Computed values

The (110) surface of WIr (space group P4/mmm) (9.7 Å film) was studied in DFT (r2SCAN), where its mean distance to the nearest neighbour equals 2.683 Å, its distance between the film's outermost nuclei equals 7.633 Å and its shortest distance between two atoms equals 2.648 Å.
The (001) surface plane of MgRh4Ge6 (space group I-42m) (film thickness 4.5 Å) was studied in DFT (r2SCAN), where its mean distance to the nearest neighbour equals 2.457 Å, its distance between the film's outermost nuclei equals 3.690 Å and its shortest distance between two atoms equals 2.400 Å.
Within hybrid DFT (HSE06), the (100) surface plane of Ruddlesden-Popper Ba2ZrO4 (film thickness 8.3 Å) is found to have a mean distance to the nearest neighbour of 2.216 Å, a distance between the film's outermost nuclei of 6.612 Å and a shortest distance between two atoms of 1.982 Å.
The (001) surface plane of epsilon-FeSi-type nickel monosilicide (film thickness 8.9 Å) was studied in DFT (r2SCAN), where its mean distance to the nearest neighbour equals 2.309 Å, its distance between the film's outermost nuclei equals 7.626 Å and its shortest distance between two atoms equals 2.258 Å.